Simulation summary

formula	space group	system	functional	remark	result
GaAlBN3	P3m1	-	MACE-MPA-0 (machine-learned potential)	-	frequency of the lowest Γ-point optical mode (negative values denote imaginary frequencies) 139.1 cm⁻¹
rhombohedral BiSbSeTe2	R3m	-	r²SCAN+D3(BJ)	-	calculated lowest direct bandgap 0.347 eV
monoclinic Pt2S2SeTe	Cm	-3% uniaxial deformation along [100]	PET-OMat-S (machine-learned potential)	doubtful: it relaxed to a cell whose proportions differ from the given one's by over 8%	E_strained − E_unstrained 1.308 meV/atom; axial stress under uniaxial loading (tensile positive) -0.660 GPa
hexagonal yttrium aluminum phosphide YAl2P	P6222	in the LaAl2P lattice	PBE	-	DOS near E_F (about ±0.4 eV) 0.584 states/eV per atom